Formula	Symmetry	Case	Functional	Remark	Result
hafnium copper silicide (HfCuSi$_{2}$)	P4/nmm	+1.2% equibiaxial strain in (001)	PET-OMat-S (machine-learned potential)	-	E$_{strained}$ − E$_{unstrained}$ 3.468 meV atom⁻¹; mean in-plane stress (negative in compression) 2.978 GPa
Sn$_{2}$Zn$_{2}$SSe$_{3}$	R3m	-	r²SCAN+rVV10	doubtful: the gap is so narrow that the bands may be inverted	harmonic mean of the directional hole effective masses 0.545 m0
MgCdHgZnSe$_{4}$	Pm	-	MACE-MPA-0 (machine-learned potential)	-	average volume per atom 28 Å³/atom
Mg2HgZn2Te5	R3m	+2.25% shear strain between [0001] and [11-20]	PBEsol	without LO-TO splitting	top zone-centre optical mode 280 cm^-1